Calculated properties

According to HSE06, ordered Sn0.25Si0.75 (#8) (ε_biax = +1.5% in the (001) plane) has a lattice constant a of 13.56 Å, a cell parameter along the b axis of 4.096 Å, a unit cell dimension c of 6.962 Å, a crystallographic density Dx of 3.543 g/cm^3, a mean nearest-neighbour (NN) spacing of 2.426 Å and a minimum distance from Sn to its nearest neighbors of 2.570 Å.